1. α-cristobalite SiO$_{2}$(101) with a single-silanol density of 4.9 nm⁻², band of the symmetric Si-C stretch of CH3 bonded to Si (mixed with the symmetric Si-O stretch of O bonded to two Si; one mode per cell) at the reacting site before the step O-SiMe3* + SiCl4 → O-SiCl3* + SiMe3Cl (earlier: SiMe3(NMe2) binds at O-H and loses NMe2 as HNMe2), 1.6 nm² cell: r²SCAN+rVV10 bond length averaged over the stretching bonds 1.860 Å, Cartesian force constant of the bonded pair projected onto the bond axis 15.3 eV/Å²